Simulation summary

TaVCSn (space group Pmm2, orthorhombic), on the lattice of GeVCSn by PBE => mean density of states in a window of roughly ±0.2 eV centred on E<sub>F</sub> 0.885 states/eV per atom, avg. Fermi velocity v<sub>F</sub> 1.667 10⁵ m/s